DFT results

[HSE06] La2Rh4AgSb3 (P-4m2) (remark: doubtful: the average over energy may be far from the value at the Fermi level itself, and can even change the other way): mean density of states in a window of roughly ±0.4 eV centred on E_F = 0.418 states/eV per atom
[SOGGA] SnAu₄Mg₂ (C2/m), neutral point defect Mg_Sn, 42-atom cell, from the pure elements (remark: doubtful: it includes the strain energy of another functional's geometry): E_f = -0.72 eV